Compound  Symmetry  System  Theory  sum of C atomic spin populations [electrons]  sum of In atomic spin populations [electrons]  sum of Si atomic spin populations [electrons]
4H-silicon carbide  P6₃mc  point defect In_Si, 4H polytype, charge 0, spin 1/2, on the hexagonal site of Si, about C1 symmetry  PBEsol on HSE06 geometries  0.89  0.04  0.08